We ran HSE06 hybrid DFT on the (1 0 0) surface of SrRuSi₂ (space group P2₁/m) (9.0 Å film) (remark: doubtful) and found that its workfunction is 2.40 eV.